According to rev-vdW-DF2 with spin-orbit coupling, a 6-layer stack of WS<sub>2</sub> in AbA BcB CaC AbA CaC AbA stacking (stacking sequence read from the bottom up, capital letters denote anions) (remark: not checked against measurements) has a fraction of the CBM probability density in layer 5 from the bottom of 4 % and a fraction of the CBM probability density in layer 6 from the bottom of 1 %.